DFT results

Calculations on LaScNi2Sn2 (P-3m1, trigonal) (at p = 3 GPa) with OFR2 yield a near-Fermi-level density of states (DOS, window half-width ≈ 0.2 eV) of 0.434 states/eV per atom.
Calculations on Zr2GaSb3 (P-4m2) with r²SCAN yield a near-Fermi-level density of states (DOS, window half-width ≈ 0.2 eV) of 0.334 states/eV per atom.
With r2SCAN+SOC, we obtain for Zr2Ta2C3Si (Imm2, orthorhombic) a near-Fermi-level density of states (DOS, window half-width ≈ 0.2 eV) of 0.269 states/eV per atom.
Calculations on BaCaGeBi (Pmmm, orthorhombic) with HSE06 yield a near-Fermi-level density of states (DOS, window half-width ≈ 0.2 eV) of 0.405 states/eV per atom and an average Fermi velocity of 8.669 10⁵ m/s.
With LDA, we obtain for ZrW2C (P6_3/mmc, hexagonal) a near-Fermi-level density of states (DOS, window half-width ≈ 0.2 eV) of 0.758 states/eV per atom.
Calculations on Lu2In (P6_3/mmc, hexagonal) with r2SCAN+SOC yield a near-Fermi-level density of states (DOS, window half-width ≈ 0.2 eV) of 1.022 states/eV per atom.
With BLYP, we obtain for YCuNiP2 (I-4m2, tetragonal) (with the lattice vectors of CaCuNiP2) a near-Fermi-level density of states (DOS, window half-width ≈ 0.2 eV) of 0.493 states/eV per atom.
Calculations on ZrRhPdPt (Pmmm, orthorhombic) with LDA yield a near-Fermi-level density of states (DOS, window half-width ≈ 0.2 eV) of 0.772 states/eV per atom and an average Fermi velocity of 3.304 10⁵ m/s.